Computed values

formula, symmetry, system, functional, result
Ni₃La₂P₄, #115, -, PET-OMat-S (machine-learned potential), volume per atom 16.7 Å³/atom
WMoSrBaO₈, #119, -, LDA+U, bulk modulus 70 GPa
La₂Pd₂PBiO₂, #99, under 10 GPa pressure, DFT-r2SCAN, volumetric strain -9.824 %
Al₃Ag₂Y, #191, -, DFT-HSE06, N(E) within ~0.2 eV of E_F 0.235 states/eV per atom; G_Hill 60.86 GPa; polycrystalline Young's modulus (Hill) 149.6 GPa; stiffness matrix element C11 167.0 GPa; stiffness matrix element C12 51.55 GPa; stiffness matrix element C13 50.37 GPa